Task: estimate the r2SCAN result for Bi in dilute solid solution in Ir2B (space group P6_3/mmc).
Answer: solution enthalpy ΔH_sol of bismuth 3.52 eV, solution enthalpy ΔH_sol of Bi at the solid solubility limit 3.61 eV and V(cell with one Bi solute) − V(pristine cell) 10.2 Å3

Q: What does r2SCAN give for Bi in dilute solid solution in Zr3NbC4 (space group R-3m)?
A: The solution enthalpy ΔH_sol of bismuth is 5.59 eV, the solution enthalpy ΔH_sol of Bi at the solid solubility limit is 5.59 eV and the V(cell with one Bi solute) − V(pristine cell) is 11.0 Å3.

Task: estimate the r2SCAN result for Bi in dilute solid solution in CoIr8 (space group I4/mmm).
Answer: solution enthalpy ΔH_sol of bismuth 2.42 eV, solution enthalpy ΔH_sol of Bi at the solid solubility limit 2.50 eV and V(cell with one Bi solute) − V(pristine cell) 8.9 Å3

Q: What does r2SCAN give for Bi in dilute solid solution in ScHf4N4 (space group I4/m)?
A: The solution enthalpy ΔH_sol of bismuth is 4.75 eV, the solution enthalpy ΔH_sol of Bi at the solid solubility limit is 5.31 eV and the V(cell with one Bi solute) − V(pristine cell) is 11.0 Å3.